DFT-r2SCAN predicts that Ga2AsP [P-4m2] has a hole mass (harmonic mean over directions) of 0.176 m_e.
DFT-PBE gives GaBIn2P4 [P-4m2] (1 + 1 superlattice) a hole mass (harmonic mean over directions) of 0.164 m_e.
DFT-PBEsol predicts that Al2B2N2AsP [P3m1] (2 + 2 superlattice) (remark: doubtful: the gap is so narrow that the bands may be inverted) has a hole mass (harmonic mean over directions) of 0.323 m_e.
DFT-PBEsol predicts that WO3 [R-3c] (remark: doubtful) has a hole mass (harmonic mean over directions) of 2.348 m_e.
AM05 gives Al2Ga2P3As [Pm] (2 + 2 superlattice) a hole mass (harmonic mean over directions) of 0.235 m_e.
mBJ predicts that cubic LaAlO3 [Pm-3m] (remark: doubtful) has a hole mass (harmonic mean over directions) of 1.758 m_e.
DFT (LDA) gives Ba2TiSnO6 [P4/mmm] (remark: doubtful) a hole mass (harmonic mean over directions) of 1.068 m_e.
DFT-PBEsol predicts that HfSi2C3 [P6_3mc] has a hole mass (harmonic mean over directions) of 0.464 m_e.
DFT-r2SCAN gives AlIn2GaN4 [Cm] (1 + 1 superlattice) a hole mass (harmonic mean over directions) of 0.334 m_e.
DFT-r2SCAN predicts that hexagonal Y2O3 [P-3m1] has a hole mass (harmonic mean over directions) of 0.929 m_e.
DFT-PBEsol predicts that Sn4TeSeS6 [C2] (2 + 2 superlattice) (remark: doubtful) has a hole mass (harmonic mean over directions) of 1.204 m_e.
DFT (LDA) gives MgZnSe2 [Pmc2_1] (1 + 1 superlattice) a hole mass (harmonic mean over directions) of 0.367 m_e.
DFT-r2SCAN predicts that Pb3CdTe2Se2 [P2_1/m] (2 + 2 superlattice) has a hole mass (harmonic mean over directions) of 0.241 m_e.
WC predicts that Sc2InN3 [Immm] (remark: doubtful) has a hole mass (harmonic mean over directions) of 0.579 m_e.
DFT-PBEsol predicts that AlGaB4N6 [Pm] (1 + 1 superlattice) has a hole mass (harmonic mean over directions) of 0.807 m_e.
PBE+D3(BJ) predicts that Sn2SSe3 [P3m1] has a hole mass (harmonic mean over directions) of 0.696 m_e.